Compound & Space group & Case & Method & Remark & Result \\
\hline
Rb3MnH5 & I4/mcm & (110) surface, ending in Rb over 2 H, from the bulk band edges & hybrid DFT (HSE06) & - & ionization potential (IP) 3.91 eV \\
SnCdCu2TeSe3 & Cm & indium at the cadmium position (In_Cd), in the growth that favours it most & r2SCAN+rVV10 with HSE06 band edges & - & midgap formation energy 0.19 eV \\
PdCo8 & I4/mmm & (110) face, Co2Pd-terminated, with 3 Co beneath & DFT (r2SCAN) & - & work function φ 4.55 eV \\
CaVxTi1−xO3 (x = 0.625) & Pnma & statistically disordered mixed crystal & hybrid DFT (HSE06) & - & calculated E_gap 1.80 eV \\
AlCuTeS & Cc & substitutional holmium impurity at the copper site & hybrid DFT (HSE06) & further charges may be stable; 4f levels left out & (2+/1+) thermodynamic transition level above the valence band edge 1.15 eV; (2+/1+) thermodynamic transition level below the conduction band edge 1.33 eV; (1+/0) thermodynamic transition level above the valence band edge 1.33 eV; (1+/0) thermodynamic transition level below the conduction band edge 1.15 eV; (0/2-) thermodynamic transition level above the valence band edge 2.32 eV; (0/2-) thermodynamic transition level below the conduction band edge 0.16 eV \\
CrB (chromium monoboride) & Cmcm & (001) face, CrB-terminated, with CrB beneath & DFT (r2SCAN) & - & mean of the two principal surface stresses (tension positive) 2.2 N/m \\
PbB4O7 & Pmn21 & Cl on O's site, site 2a at 0 0.76 0.39, in the growth that favours it most & r2SCAN with HSE06 band edges & further charges may be stable & formation energy (charge +1, Fermi level at VBM) 0.21 eV; formation energy (charge 0, Fermi level at VBM) 5.38 eV; formation energy (charge -1, Fermi level at VBM) 11.20 eV \\
half-Heusler PdScSb & F-43m & missing scandium atom (v_Sc), in the growth that favours it most & r2SCAN with HSE06 band edges & further charges may be stable & formation energy (charge -2, Fermi level at VBM) 1.18 eV; formation energy (charge -3, Fermi level at VBM) 1.19 eV \\
CrB-type vanadium monoboride & - & (001) face, VB-terminated, with VB beneath & DFT (r2SCAN) & - & mean of the two principal surface stresses (tension positive) 2.8 N/m \\
InPdMg2 & P4/mmm & (102) face, Mg-terminated, with PdIn beneath & DFT (r2SCAN) & - & shift of the outer Mg atoms toward the vacuum, relative to the slab midplane 0.15 angstrom \\
ScInB2O6 & R-3 & (10-14) face, terminated by half a plane of O, with half a plane of O and ScInB2O2 beneath & DFT (r2SCAN) & - & shift of the outer O atoms toward the vacuum, relative to the slab midplane -1.18 angstrom \\
Ba2Si3O8 (dibarium trisilicate) & P21 & (102) face, terminated by 2 Ba, with 2 O and 2 O beneath, from the bulk band edges & DFT (r2SCAN) & - & electron affinity χ -0.90 eV \\